orthorhombic AsIn₆P₅ in C222, biaxial ε∥ = +3%, (001) plane; PET-OMAD-S (machine-learned potential); energy relative to the unstrained cell 11.39 meV/atom; mean in-plane stress, positive in tension 2.264 GPa
La2Zr2O7 in Fd-3m, -0.8% uniaxial strain along [001]; PET-OMAD-S (machine-learned potential); energy relative to the unstrained cell 0.384 meV/atom; uniaxial stress, positive in tension -1.087 GPa
orthorhombic MoN₂Ti in Pmm2, biaxial ε∥ = +1%, (100) plane; PBEsol; energy relative to the unstrained cell 4.303 meV/atom; mean in-plane stress, positive in tension 7.315 GPa
Ta3Nb4Ru7 in P4mm, +2.25% biaxial strain in the (001) plane; PET-OMat-S (machine-learned potential); energy relative to the unstrained cell 12.36 meV/atom; mean in-plane stress, positive in tension 5.366 GPa
SnSi2Ge3 in I-4m2, +2.4% shear strain between [100] and [001]; MACE-MPA-0 (machine-learned potential); energy relative to the unstrained cell 1.450 meV/atom; shear stress 0.812 GPa
hexagonal N₃NbTa₂ in P6̄, biaxial ε∥ = +1%, (101̄0) plane; PET-OMAD-S (machine-learned potential); energy relative to the unstrained cell 3.681 meV/atom; mean in-plane stress, positive in tension 5.258 GPa
CuAu-ordered AsGa₂P, ε_biax = +3% in the (001) plane, all other strains zero; GFN1-xTB (tight binding); energy relative to the unstrained cell 17.00 meV/atom; mean in-plane stress, positive in tension 3.667 GPa
trigonal B₂NP in P3m1, uniaxial strain ε = +1% along [11̄00]; BLYP; energy relative to the unstrained cell 0.849 meV/atom; uniaxial stress, positive in tension 3.065 GPa
Pd2HgAg in C2/m, +2% biaxial strain in the (010) plane; PW91 (remark: doubtful: it includes the strain energy of another functional's geometry); energy relative to the unstrained cell 6.485 meV/atom
trigonal As₂Ge₂Te₅ in P3̄m1, uniaxial strain ε = +1% along [112̄0]; rev-vdW-DF2; energy relative to the unstrained cell 0.578 meV/atom; uniaxial stress, positive in tension 0.673 GPa
rhombohedral CaF₄Sr in R3̄m, biaxial ε∥ = -1.5%, (0001) plane; PET-OMAD-S (machine-learned potential); energy relative to the unstrained cell 2.632 meV/atom; mean in-plane stress, positive in tension -1.929 GPa
hexagonal CoMn in P6̄m2, uniaxial strain ε = +1.5% along [0001]; PET-MAD-S 1.6 (machine-learned potential); energy relative to the unstrained cell 2.896 meV/atom; uniaxial stress, positive in tension 6.164 GPa
orthorhombic MoO₁₂W₃ in Cmmm, shear strain of +2.25% between the [001] and [100] directions; PET-OMat-S (machine-learned potential); energy relative to the unstrained cell 1.926 meV/atom; shear stress 1.545 GPa
TaNb2WO8 in P-1, -3% uniaxial strain along [010], other dimensions held; r2SCAN (remark: doubtful); energy relative to the unstrained cell 14.26 meV/atom
trigonal SeTe₂Zn₃ in P3m1, biaxial ε∥ = -1%, (0001) plane; SevenNet-0 (machine-learned potential); energy relative to the unstrained cell 1.460 meV/atom; mean in-plane stress, positive in tension -0.848 GPa
orthorhombic Cd₄HgTe₅ in Imm2, uniaxial ε_[100] = +1.5%, ε⊥ = 0; PBEsol; energy relative to the unstrained cell 1.290 meV/atom; uniaxial stress, positive in tension 0.943 GPa
SeTeW, freestanding sheet, in-plane εxx = εyy = +1.2%; r2SCAN; energy relative to the unstrained cell 3.819 meV/atom; mean in-plane stress, positive in tension 1.505 N/m
Fe2S3 in R-3c, -1.5% uniaxial strain along [0001]; PBEsol; energy relative to the unstrained cell 1.495 meV/atom; uniaxial stress, positive in tension -2.479 GPa
orthorhombic AlAsMg₁₀ in Amm2, uniaxial strain ε = -2.4% along [010]; MACE-MPA-0 (machine-learned potential); energy relative to the unstrained cell 1.308 meV/atom; uniaxial stress, positive in tension -0.882 GPa
rhombohedral AlCdInO₄ in R3m, biaxial ε∥ = -0.8%, (112̄0) plane; PBEsol; energy relative to the unstrained cell 1.146 meV/atom; mean in-plane stress, positive in tension -1.891 GPa
Ti4C3N in R-3m, -2.4% biaxial strain in the (0001) plane; CHGNet 0.3.0 (machine-learned potential); energy relative to the unstrained cell 14.30 meV/atom; mean in-plane stress, positive in tension -9.985 GPa
TaVN2 in P3m1, -3% uniaxial strain along [0001], other dimensions held; PET-OMat-S (machine-learned potential); energy relative to the unstrained cell 19.18 meV/atom; uniaxial stress, positive in tension -19.28 GPa
MgZnO2 in Pmn21, +1.6% biaxial strain in the (001) plane; PET-MAD-S 1.6 (machine-learned potential); energy relative to the unstrained cell 3.628 meV/atom; mean in-plane stress, positive in tension 2.972 GPa
trigonal Cd₄Hg₂STe₅ in P3m1, uniaxial strain ε = -2% along [0001]; PBE; energy relative to the unstrained cell 2.258 meV/atom; uniaxial stress, positive in tension -0.934 GPa
monoclinic Ge₂N₈SiSn₃ in Pm, biaxial ε∥ = -2%, (001) plane; PET-OMat-S (machine-learned potential); energy relative to the unstrained cell 8.494 meV/atom; mean in-plane stress, positive in tension -4.759 GPa
orthorhombic Al₇Nb₃Ru₂ in Fmmm, biaxial ε∥ = -0.5%, (100) plane; MACE-MPA-0 (machine-learned potential); energy relative to the unstrained cell 0.683 meV/atom; mean in-plane stress, positive in tension -1.367 GPa
orthorhombic BiSbSe₃ in Pnma, uniaxial ε_[010] = -3%, ε⊥ = 0; PBE+D3(BJ); energy relative to the unstrained cell 6.282 meV/atom; uniaxial stress, positive in tension -2.541 GPa
rhombohedral S₂W, biaxial ε∥ = -1%, (101̄0) plane; SevenNet-l3i5+D3(BJ) (machine-learned potential); energy relative to the unstrained cell 1.332 meV/atom; mean in-plane stress, positive in tension -1.264 GPa
tetragonal BaO₉Ru₃Sr₂ in P4/mmm, uniaxial strain ε = -1% along [100]; MACE-MPA-0 (machine-learned potential); energy relative to the unstrained cell 0.546 meV/atom; uniaxial stress, positive in tension -1.355 GPa
monoclinic CoGe, ε_biax = +4.5% in the (001) plane, all other strains zero; PET-MAD-S 1.6 (machine-learned potential); energy relative to the unstrained cell 50.73 meV/atom; mean in-plane stress, positive in tension 12.51 GPa
beta-NaS, uniaxial ε_[0001] = +1%, ε⊥ = 0; PBE+D4; energy relative to the unstrained cell 0.347 meV/atom; uniaxial stress, positive in tension 0.516 GPa
PdNi3Ag2Sn2 in Pm, +1.5% biaxial strain in the (010) plane; SevenNet-0 (machine-learned potential); energy relative to the unstrained cell 2.210 meV/atom; mean in-plane stress, positive in tension 1.445 GPa